| crystal | symmetry | case | observed | theory | superconducting temperature by Allen and Dynes's formula in r2SCAN [K] | logarithmic mean energy of the phonons that couple, in r2SCAN [meV] |
|---|---|---|---|---|---|---|
| lead | Fm-3m, No. 225 | mu star: 0.09 | superconducting temperature 7.2 K (bulk) | r²SCAN | 8.1 | 4.7 |